c-BAs by DFT (PBEsol) → lattice thermal conductivity at room temperature, averaged over x, y and z 1216 W/m-K, average lattice thermal conductivity of the isotopically pure crystal at room temperature 1397 W/m-K; vs measured: thermal conductivity = 1000 W/(m K)
rock-salt SrSe, at p = 4 GPa by DFT (PBEsol) → lattice thermal conductivity at room temperature, averaged over x, y and z 23.97 W/m-K, average lattice thermal conductivity of the isotopically pure crystal at room temperature 25.78 W/m-K
TiSi2C3 (space group P3m1), +0.75% biaxial strain in the (0001) plane by PET-OMat-S (machine-learned potential) → lattice thermal conductivity at room temperature, averaged over x, y and z 99.49 W/m-K, lattice thermal conductivity κ_⊥ (normal to c) at room temperature 122.2 W/m-K, c-axis lattice thermal conductivity at room temperature 54.13 W/m-K, average lattice thermal conductivity of the isotopically pure crystal at room temperature 110.5 W/m-K
rock-salt CaTe, at p = 8 GPa by PET-MAD-S 1.6 (machine-learned potential) → lattice thermal conductivity at room temperature, averaged over x, y and z 29.43 W/m-K, average lattice thermal conductivity of the isotopically pure crystal at room temperature 31.91 W/m-K